Calculated properties

Calculations on FeSSe (Pmn21) with DFT-PBEsol yield a volume per atom of 14.4 Å³ per atom.

Calculations on an isolated sheet of SSeW with DFT (r2SCAN) (remark: doubtful) yield an electron affinity χ of 3.50 eV.